Simulation summary

GeSe in the amorphous state, reaction Ge-Se + NH3 → Ge-NH2 + H-Se of one molecule with one Ge-Se bond, minimum over the sampled bonds of this type by r2SCAN+rVV10 (remark: barely checked against measurements; a learned potential made the glass; probably about 0.2 eV too low, to judge by coupled cluster on molecules) → TS energy (relative to the isolated molecule and bare glass) 1.04 eV
SiO₂(101) (α-cristobalite) with a surface hydroxyl density of 4.9 nm⁻² in the form of single silanols, etch step (*O)3Si(OH) + HF(g) + NH3(g) → (*O)3SiF + H2O(g) + NH3(g) (HF replacing OH, with NH3 as the proton's relay), 1.63 nm² surface cell by HSE06-D3(BJ)//r2SCAN+rVV10 (remark: r2SCAN+rVV10 missed its lab check on barriers; a higher saddle may lie on the way; the saddle covers only a later part of the step) → transition-state energy vs. reactants at infinite separation -0.57 eV
amorphous carbon-doped silicon oxide (SiCOH) with a methyl/Si molar ratio of one third (represented by Si₃₀C₁₀O₅₅H₃₀), reaction Si-CH3 + H2S → Si-SH + CH4 of one molecule with one Si-CH3 bond, one site picked for a low-lying TS, d(Si–C) = 1.84 Å, attacked Si bound to 3 O + 1 C, leaving C to 3 H + 1 Si, ∠Si–C–X = 111°, 111°, 111° by r2SCAN on r2SCAN+rVV10 geometries (remark: barely checked against measurements; the glass is a bond-switching model; probably about 0.2 eV too low, to judge by coupled cluster on molecules) → TS energy (relative to the isolated molecule and bare glass) 2.31 eV, activation energy relative to the molecule's lowest-energy state next to the bond 2.46 eV
hydroxylated α-Al₂O₃(0001) slab carrying 15.3 bridging OH groups per square nanometre, reaction O-H* + NbF5 → O-NbF4* + HF (first ligand exchange), 1.37 nm² supercell by rev-vdW-DF2//r2SCAN+rVV10 (remark: r2SCAN+rVV10 missed its lab check on barriers) → relative energy of the TS (separated reactants = 0) -0.93 eV, reverse barrier from the adsorbed products 1.02 eV, effective activation barrier E_eff (maximum height of any state above any preceding state, desorption included) 0.79 eV
Si₄O₅N₂ in the amorphous state, reaction Si-O + H2 → Si-H + H-O of one molecule with one Si-O bond, arithmetic mean across 3 typical bonds by r2SCAN on r2SCAN+rVV10 geometries (remark: barely checked against measurements; a learned potential made the glass; probably about 0.2 eV too low, to judge by coupled cluster on molecules; at some sites the attacked bond doesn't fully break) → TS energy (relative to the isolated molecule and bare glass) 2.76 eV, activation energy relative to the molecule's lowest-energy state next to the bond 2.68 eV
Si₂₈B₂₄N₅₄C₈H₁₀ model of amorphous SiBCN with 8 at.% hydrogen, reaction B-N + CH3OH → B-OCH3 + H-N of one molecule with one B-N bond, for one 1.43 Å bond taken as typical, between an attacked B with 2 N and 1 C nearest neighbours and a leaving N with 2 B and 1 Si at 107° and 120° to the bond by r2SCAN+rVV10 (remark: barely checked against measurements; the glass is a bond-switching model; other bonds change too; this glass's gap and easiest reactions may be those of defects; probably about 0.2 eV too low, to judge by coupled cluster on molecules; the highest of 2 saddles; the H passes by way of another atom; the attacked bond doesn't fully break) → TS energy (relative to the isolated molecule and bare glass) 0.84 eV, activation energy relative to the molecule's lowest-energy state next to the bond 1.80 eV
ZrSiO₄ in the amorphous state, reaction Si-O + NH3 → Si-NH2 + H-O of one molecule with one Si-O bond, at one 1.68 Å bond selected for low product energy, attacked Si coordinated by 4 O, leaving O by 1 Si and 2 Zr, its other bonds at 101° and 129° to the breaking bond by r2SCAN+rVV10 (remark: barely checked against measurements; a learned potential made the glass; other bonds change too; probably about 0.2 eV too low, to judge by coupled cluster on molecules; the search is unsure in glasses with a metal) → TS energy (relative to the isolated molecule and bare glass) 1.38 eV
hydrogenated amorphous carbon (a-C:H) with 36% H (modelled as C96H54), reaction C=C + HBr → C(Br)-CH of one molecule with one C=C bond, at one 1.35 Å bond picked for a low transition state, with the attacked C bonded to 1 H and 2 C, and the double bond's other C to 1 H and 2 C at angles of 118° and 125° to the bond by r2SCAN on r2SCAN+rVV10 geometries (remark: barely checked against measurements; the glass is a bond-switching model; probably about 0.2 eV too low, to judge by coupled cluster on molecules; the highest of 2 saddles) → TS energy (relative to the isolated molecule and bare glass) 0.72 eV
amorphous porous organosilicate (SiCOH) with a 2:3 molar ratio of methyl groups to silicon (Si₂₇C₁₈O₄₅H₅₄ structural model), reaction Si-O + CH3OH → Si-OCH3 + H-O of one molecule with one Si-O bond, for one representative 1.62 Å Si–O bond, attacked Si coordinated by 3 O and 1 C, leaving O by 2 Si, Si–O–Si angle 139° by r2SCAN on r2SCAN+rVV10 geometries (remark: barely checked against measurements; the glass is a bond-switching model; probably about 0.2 eV too low, to judge by coupled cluster on molecules) → TS energy (relative to the isolated molecule and bare glass) 1.72 eV, activation energy relative to the molecule's lowest-energy state next to the bond 1.92 eV
Zn₂SiO₄ in the amorphous state, reaction Si-O + H2 → Si-H + H-O of one molecule with one Si-O bond, one scissile bond (1.62 Å, chosen for a low TS), attacked Si center bound to 4 O, leaving-group O to 1 Si and 2 Zn at 120° and 141° to the scissile bond by rev-vdW-DF2 on r2SCAN+rVV10 geometries (remark: barely checked against measurements; a learned potential made the glass; other bonds change too; probably about 0.2 eV too low, to judge by coupled cluster on molecules; the search is unsure in glasses with a metal; reducing the cations instead may be far more favourable; the attacked bond doesn't fully break) → TS energy (relative to the isolated molecule and bare glass) 1.42 eV, activation energy relative to the molecule's lowest-energy state next to the bond 0.83 eV
hydroxylated β-Ga2O3(010), with 5.8 terminal OH and 5.8 bridging OH per nm², reaction O-H* + WF6 → O-WF5* + HF (first ligand exchange), 1.37 nm² cell by r2SCAN+rVV10 (remark: this method missed its lab check on barriers; a higher saddle may lie on the way; a lower path may exist) → saddle-point energy relative to the separated reactants -0.52 eV, Ea,rev (from an intermediate) 0.75 eV, ΔE‡_overall, largest rise from any state to a subsequent one, desorption step included 0.78 eV
H-terminated Ge(110) (one H per surface Ge atom), etch step (*Ge)(*GeH)2Ge(NH2) + HCl(g) → (*Ge)(*GeH)GeCl(NH2) + *GeH2 (HCl breaking the Ge-Ge chain bond), 1.36 nm² surface cell by HSE06-D3(BJ)//r2SCAN+rVV10 with a ωB97M-V cluster correction (remark: r2SCAN+rVV10 missed its lab check on barriers; a higher saddle may lie on the way) → relative TS energy (separated reactants = 0) 1.53 eV, reverse barrier 0.78 eV
amorphous Al3O3N, reaction Al-O + NH3 → Al-NH2 + H-O of one molecule with one Al-O bond, at one 1.77 Å bond picked as typical, with the attacked Al bonded to 3 O and 1 N, and the leaving O to 3 Al at angles of 112° and 114° to the bond by PBE0-D3(BJ) on r2SCAN+rVV10 geometries (remark: barely checked against measurements; a learned potential made the glass; other bonds change too; probably about 0.2 eV too low, to judge by coupled cluster on molecules; the search is unsure in glasses with a metal; the attacked bond doesn't fully break; a higher saddle may lie on the way) → TS energy (relative to the isolated molecule and bare glass) 2.98 eV
surface-fluorinated bixbyite In₂O₃(111) (F coverage: 3.4 atoms/nm²), ligand transfer F* + SiCl3(CH3) → Cl* + SiFCl2(CH3), which hands Cl to a top In atom (originally bonded to 3 O and 3 F), 1.78 nm² surface cell by r2SCAN+rVV10 (remark: this method missed its lab check on barriers) → transition-state energy vs. reactants at infinite separation 0.27 eV, reverse barrier from the adsorbed products 1.83 eV
Ta₂O₅ in the amorphous state, reaction Ta-O + HCl → Ta-Cl + H-O of one molecule with one Ta-O bond, breaking one 1.89 Å bond, chosen for its low saddle-point energy, between an attacked Ta with 5 O ligands and a leaving O linking 2 Ta at an angle of 160° by PBE0-D3(BJ) on r2SCAN+rVV10 geometries (remark: barely checked against measurements; a learned potential made the glass; probably about 0.2 eV too low, to judge by coupled cluster on molecules; the search is unsure in glasses with a metal; the attacked bond doesn't fully break; a higher saddle may lie on the way) → TS energy (relative to the isolated molecule and bare glass) 0.40 eV, activation energy relative to the molecule's lowest-energy state next to the bond 0.26 eV
amorphous SiC:H with a hydrogen content of 42 at.% (simulation cell Si₄₀C₄₄H₆₀), reaction Si-Si + H2S → Si-SH + H-Si of one molecule with one Si-Si bond, at one 2.4 Å bond selected for low transition-state energy, attacked Si coordinated by 3 C and 1 Si, leaving Si by 3 C and 1 Si, its other bonds at 96°, 101° and 118° to the breaking bond by rev-vdW-DF2 on r2SCAN+rVV10 geometries (remark: barely checked against measurements; the glass is a bond-switching model; other bonds change too; probably about 0.2 eV too low, to judge by coupled cluster on molecules) → TS energy (relative to the isolated molecule and bare glass) 0.89 eV, activation energy relative to the molecule's lowest-energy state next to the bond 1.15 eV